DFT results

HSE06 run on silicon carbodiimide nitride (space group Aea2, orthorhombic), Rh incorporated on the C sublattice finished: distance from the Rh atom to its nearest neighbour, N (charge +1) = 1.66 Å, displacement of the Rh atom from the lattice site (charge +1) = 0.87 Å, distance from the Rh atom to its nearest neighbour, N (charge 0) = 1.73 Å, displacement of the Rh atom from the lattice site (charge 0) = 1.04 Å, distance from the Rh atom to its nearest neighbour, N (charge -1) = 1.75 Å, displacement of the Rh atom from the lattice site (charge -1) = 1.23 Å